{"compound": "zinc-blende boron phosphide", "space_group": "#216", "system": "Al_B defect, neutral", "method": "GGA-PBEsol", "d(Al–P) for the 4 closest P atoms [Å]": 2.20, "radial force constant kr between Al and each of its 4 nearest P neighbours [eV/Å²]": 14.0}
{"compound": "zinc-blende gallium phosphide", "system": "Al_Ga defect, neutral", "method": "HSE", "d(Al–P) for the 4 closest P atoms [Å]": 2.36, "radial force constant kr between Al and each of its 4 nearest P neighbours [eV/Å²]": 6.8}